Au2Cu3 [Immm, #71] | SG4 | density of states within about 0.2 eV of the Fermi level: 0.282 states/eV per atom